Computed values

We ran HSE06 on r2SCAN geometries on an In atom (neighbours O at 2.13, 2.13, 2.14 and 2.16 Å; H at 1.78 Å; nearest metal Zn at 2.99 Å; 1.78 Å from the defect) at an O vacancy holding two H (charge 0; as two H on metals; the missing O was bonded to 1 In, 1 Ga and 1 Zn; nearest metals Ga at 1.9 Å, Zn at 2.3 Å, In at 2.5 Å, Ga at 2.8 Å and Ga at 3.1 Å) in amorphous InGaZnO4 (a-InGaZnO4) (remark: such values missed their lab check, which had only other elements; a learned potential made the glass; includes a lasting rearrangement of the glass) and found that its ¹¹⁵In nuclear quadrupole coupling constant (C_Q) is 284 MHz and its quadrupolar asymmetry is 0.69.